| crystal | case | theory | remark | ¹⁷O QCC (C_Q) [MHz] |
|---|---|---|---|---|
| low-density non-crystalline InGaZnO4 (mass density 5.24 g/cm³) | O atom (bonded to 2 In and 1 Ga; 3.82 Å from the defect) at interstitial H (charge -1; as a hydroxyl; nearest metals Zn at 2.3 Å, Zn at 2.6 Å, In at 2.9 Å, In at 3.0 Å and In at 3.3 Å) | HSE06 on r²SCAN geometries | such values missed their lab check; a learned potential made the glass; metals trap two of the electrons, and in HSE06 such forms are almost never as stable as charge +1 | 4.49 |